Simulation summary

## monoclinic CrPS<sub>3</sub>Se [C2/m], T = 300 K
r²SCAN+rVV10 results
lattice thermal conductivity (a): 13 W/(m K)
lattice thermal conductivity (b): 9.6 W/(m K)
lattice thermal conductivity (c): 1.7 W/(m K)

## monoclinic PtSe<sub>4</sub>Sn [C2/m], T = 600 K
r²SCAN+rVV10 results
median speed (heat carriers along the worst direction): 1.1 km/s
median lifetime (heat carriers along the worst direction): 44 ps

## hexagonal AlCa<sub>3</sub>Na<sub>3</sub>P<sub>4</sub> [P6<sub>3</sub>mc]
r²SCAN results
highest phonon frequency: 436 cm-1
highest longitudinal phonon frequency at gamma: 435 cm-1
mean phonon frequency: 198 cm-1
Debye temperature of the mean phonon frequency: 381 K
widest phonon gap: 28 cm-1
zero point energy: 36.9 meV/atom

## rhombohedral GeSnTe<sub>2</sub> [R-3m]
HSE06 with spin–orbit coupling results
undoped carriers of each sign (300 K): 2.6e+16 per cm³
undoped carriers of each sign (600 K): 1.4e+18 per cm³
undoped carriers of each sign (900 K): 9.7e+18 per cm³

## beta-Sr2SiO4 [P21/c], holes
r²SCAN with spin–orbit coupling results
remark: The holes are so heavy that they may hop rather than move in bands, which the calculation assumes
Seebeck coefficient at 600 K (doping 1e+18 per cm³): 791 μV/K
Seebeck coefficient at 600 K (doping 1e+19 per cm³): 593 μV/K
Seebeck coefficient at 600 K (doping 1e+20 per cm³): 395 μV/K
Seebeck coefficient at 600 K (doping 1e+21 per cm³): 201 μV/K

## Fe2MoO4 [C2/m]
r²SCAN+U results
rms displacement along one axis at 298 K (Fe): 0.070 Å
rms displacement along one axis at 298 K (Mo): 0.062 Å
rms displacement along one axis at 298 K (O): 0.077 Å

## tetragonal CoPt<sub>2</sub> [I4/mmm]
GGA-PBEsol results
plasma energy (carriers by spin, majority): 5.5 eV
states at Fermi level (carriers by spin, majority): 0.20 per eV per atom
electron phonon coupling lambda (carriers by spin, majority): 0.13
transport electron phonon coupling (carriers by spin, majority): 0.13
plasma energy (carriers by spin, minority): 4.4 eV
states at Fermi level (carriers by spin, minority): 0.70 per eV per atom

## tetragonal BiInPd<sub>2</sub>Zr<sub>2</sub> [I-42d]
r²SCAN results
highest phonon frequency: 206 cm-1
highest longitudinal phonon frequency at gamma: 206 cm-1
mean phonon frequency: 141 cm-1
Debye temperature of the mean phonon frequency: 270 K
widest phonon gap: 7 cm-1
zero point energy: 26.2 meV/atom

## rhombohedral InS [R3m], T = 600 K
r²SCAN+rVV10 results
frequency below which heat is carried in 100 nm grains (50%): 58 cm-1
frequency below which heat is carried in 100 nm grains (90%): 96 cm-1

## double perovskite Ba<sub>2</sub>O<sub>6</sub>SbSc
r²SCAN results
electronic permittivity: 4.20
ionic permittivity: 16.0
refractive index: 2.05
birefringence: 0.000
reflectance below the gap: 0.118
electronic polarisability: 17.1 Å³ per formula unit

## rhombohedral KO<sub>3</sub>Pd<sub>2</sub> [R-3m]
r²SCAN results
mean phonon frequency (K): 136 cm-1
mean phonon frequency (Pd): 211 cm-1
mean phonon frequency (O): 461 cm-1

## tetragonal GaIr<sub>2</sub>Nb<sub>2</sub>Sb [I-42d]
r²SCAN results
rms displacement at 298 K (Nb, c): 0.056 Å
rms displacement at 298 K (Nb, perpendicular to c): 0.057 Å
rms displacement at 298 K (Ir, c): 0.057 Å
rms displacement at 298 K (Ir, perpendicular to c): 0.057 Å
rms displacement at 298 K (Ga, c): 0.068 Å
rms displacement at 298 K (Ga, perpendicular to c): 0.071 Å

## CuInSiS4 [I-4]
r²SCAN results
remark: signs depend on the cell's orientation
electrons' part of the Pockels coefficient (r51): -4.49 pm/V
electrons' part of the Pockels coefficient (r13): -4.40 pm/V
electrons' part of the Pockels coefficient (r63): -1.11 pm/V
electrons' part of the Pockels coefficient (r41): -1.13 pm/V

## rhombohedral GeP<sub>2</sub>S<sub>6</sub> [R3]
r²SCAN with spin–orbit coupling results
remark: The undoped crystal's own electrons and holes change the coefficient by 10 μV/K or more up to 10¹⁸ per cm³ at 900 K, and the second set's often at heavier doping and lower temperature too. Those values hang on the gap, and on giving electrons and holes the same relaxation time. r2SCAN usually makes a gap too narrow. HSE06 gives these bands a gap of 1.79 eV
undoped Seebeck coefficient (600 K): -347 μV/K
undoped Seebeck coefficient (900 K): -148 μV/K

## tetragonal InLaOSe<sub>2</sub> [P4/nmm], conduction-band electrons
r²SCAN with spin–orbit coupling results
remark: The undoped crystal's own electrons and holes change the coefficient by 10 μV/K or more up to 10¹⁸ per cm³ at 900 K, and the second set's often at heavier doping and lower temperature too. Those values hang on the gap, and on giving electrons and holes the same relaxation time. r2SCAN usually makes a gap too narrow. HSE06 gives these bands a gap of 1.59 eV
Seebeck coefficient at 900 K (doping 1e+18 per cm³): -618 μV/K
Seebeck coefficient at 900 K (doping 1e+19 per cm³): -476 μV/K
Seebeck coefficient at 900 K (doping 1e+20 per cm³): -286 μV/K
Seebeck coefficient at 900 K (doping 1e+21 per cm³): -144 μV/K

## monoclinic BH<sub>12</sub>N<sub>4</sub>Na [Cc]
r²SCAN results
static permittivity: 4.7